low-density a-InGaZnO4 model with ρ = 5.53 g·cm⁻³, Ga atom (bonded to 5 O at 1.89 to 1.95 Å), undefected host, quenched structure no. 7; HSE06 on r2SCAN geometries (remark: such values missed their lab check; a learned potential made the glass); ⁷¹Ga quadrupolar coupling constant C_Q: 7.9 MHz